Compound	System	Functional	Remark	0 K thermochemical threshold energy [eV]
dissociative electron attachment to gas-phase C₂F₅CH₂OH forming CH₂OH⁻ and C₂F₅	parent molecule: 2,2,3,3,3-pentafluoro-1-propanol	r2SCAN-D4//ωB97X-D3(BJ)	not checked against measurements	3.99
dissociative electron attachment to gas-phase WCl(OH) forming OH⁻ and WCl	-	r2SCAN-D4//ωB97X-D3(BJ)	not checked against measurements; a ground state's spin is unsure	3.03
dissociation of an isolated ZrCl₃Br molecule into ZrCl₃ and Br⁻ upon capture of a free electron	-	PBE0-D3(BJ)//ωB97X-D3(BJ)	not checked against measurements	0.94
gas-phase dissociative ionization e⁻ + Sn(O)Me → SnO + CH3⁺ + 2 e⁻	-	PBE0-D3(BJ)//ωB97X-D3(BJ)	not checked against measurements	10.72
reaction SnFI(g) + e⁻ → SnI⁺(g) + F(g) + 2e⁻	-	r2SCAN-D4//ωB97X-D3(BJ)	not checked against measurements	12.05
gas-phase dissociative ionization e⁻ + ZnMe(GeH3) → ZnMe + GeH3⁺ + 2 e⁻	-	CCSD(T)//ωB97X-D3(BJ)	not checked against measurements	10.95
dissociation of an isolated SiF(NCO) molecule into Si(NCO) and F⁻ upon capture of a free electron	-	PBE0-D3(BJ)//ωB97X-D3(BJ)	not checked against measurements	2.89
gas-phase EI fragmentation pathway CClBr₂I + e⁻ → CClBrI + Br⁺ + 2e⁻	-	PBE0-D3(BJ)//ωB97X-D3(BJ)	-	13.88
gas-phase dissociative electron attachment e⁻ + n-C4H10 → nBu + H⁻	parent molecule: butane	B2GP-PLYP-D3(BJ)//ωB97X-D3(BJ)	not checked against measurements	3.69
gas-phase ion-pair formation e⁻ + BMe2(NSi2H6) → BMe(NSi2H6)⁺ + CH3⁻ + e⁻	-	r2SCAN-D4//ωB97X-D3(BJ)	not checked against measurements	9.71
gas-phase dissociative ionization e⁻ + SeHMe → SeMe⁺ + H + 2 e⁻	-	PBE0-D3(BJ)//ωB97X-D3(BJ)	not checked against measurements	11.89
the gas-phase dissociative electron attachment e⁻ + Cu(NMe2) → Cu⁻ + NMe2	-	ωB97M-V//ωB97X-D3(BJ)	not checked against measurements	0.77
the gas-phase dissociative electron attachment e⁻ + Ni(CO)2(PF3) → Ni(CO)2 + PF3⁻	-	ωB97M-V//ωB97X-D3(BJ)	not checked against measurements	1.60
gas-phase dissociative electron attachment e⁻ + AlMe2(nBu) → AlMe2 + nBu⁻	-	ωB97M-V//ωB97X-D3(BJ)	not checked against measurements	3.49
reaction SnH₃(NCO)(g) + e⁻ → SnH₂(NCO)⁺(g) + H(g) + 2e⁻	-	ωB97M-V//ωB97X-D3(BJ)	not checked against measurements	10.91
the gas-phase dissociative electron attachment e⁻ + TaO(NH2) → TaO⁻ + NH2	-	CCSD(T)//ωB97X-D3(BJ)	not checked against measurements	3.18
the gas-phase dissociative ionization e⁻ + NbOBr → NbO⁺ + Br + 2 e⁻	-	CCSD(T)//ωB97X-D3(BJ)	not checked against measurements; some of this molecule's thresholds have a large triples correction	11.00
gas-phase dissociative electron attachment e⁻ + GaMe2(SiH3) → GaMe2 + SiH3⁻	-	CCSD(T)//ωB97X-D3(BJ)	not checked against measurements	1.60
gas-phase dissociative electron attachment e⁻ + Hacnac → CH3NHC(CH2)CHC(O)CH3 + H⁻	parent molecule: 4-methylamino-3-penten-2-one	r2SCAN-D4//ωB97X-D3(BJ)	not checked against measurements	2.99
gas-phase dissociative ionization e⁻ + SnH(vinyl) → Sn(vinyl) + H⁺ + 2 e⁻	-	CCSD(T)//ωB97X-D3(BJ)	not checked against measurements	16.22
gas-phase dissociative electron attachment e⁻ + HfCl4(SMe2) → HfCl3(SMe2) + Cl⁻	-	ωB97M-V//ωB97X-D3(BJ)	not checked against measurements	1.55
gas-phase ion-pair formation e⁻ + SiMe3(OiPr) → SiMe2(OiPr)⁺ + CH3⁻ + e⁻	-	ωB97M-V//ωB97X-D3(BJ)	not checked against measurements	9.69
NbCl₅-loss channel in gas-phase electron ionization of (NbCl₅)2 yielding NbCl₅⁺ and 2 electrons	-	PBE0-D3(BJ)//ωB97X-D3(BJ)	not checked against measurements	10.61
the gas-phase dissociative electron attachment e⁻ + RhI(CO)2 → Rh(CO)2 + I⁻	-	CCSD(T)//ωB97X-D3(BJ)	not checked against measurements	-0.25